a single Mo impurity atom in glassy SiOₓ with x = 1.75 (charge state 0, averaged over the lowest-energy site in each cell) was studied in r2SCAN (remark: this method missed its lab check; the glass is a bond-switching model), where its minimum interatomic distance to Mo equals 1.98 Å.

Within r2SCAN, an added Mo atom in a-La2Si2O7 (charge state +2, averaged over the lowest-energy site in each cell) (remark: this method missed its lab check; a learned potential made the glass) is found to have a minimum interatomic distance to Mo of 1.98 Å.

Mo dopant on the Si lattice site at the positive (interstitial) Frank partial in silicon (Si) (space group Fd-3m, No. 227) (Burgers vector 1/3⟨111⟩, line along ⟨110⟩, fault plane (111), core structure: 5/7 ring, with every atom fourfold, one defect per 15.4 Å of line) was studied in r2SCAN, where its shortest interatomic distance to Mo at the core in charge state 0 equals 2.37 Å, its Löwdin atomic charge of Mo at the dislocation core (defect charge state 0) equals 0.14 e, its core-centre distance of the minimum-energy site, charge 0 equals 1.1 Å and its excess Voronoi volume, in the undecorated dislocation core, of the lowest-energy site for defect charge 0 equals -3.9 %.